Simulation summary

alpha-quartz SiO2 (P3221, #154), S_O center / HSE06 / dNN(S–O) at q = +2 1.77 angstrom / off-center distance of the S dopant, charge state +2 1.03 angstrom
ZrSiO4 (I41/amd), S on O's site / DD-RSH-CAM (remark: this charge state isn't settled) / dNN(S–O) at q = +4 1.59 angstrom / off-center distance of the S dopant, charge state +4 1.05 angstrom / dNN(S–O) at q = +2 1.65 angstrom / off-center distance of the S dopant, charge state +2 0.74 angstrom / dNN(S–Si) at q = 0 2.01 angstrom / off-center distance of the S dopant, charge state 0 0.20 angstrom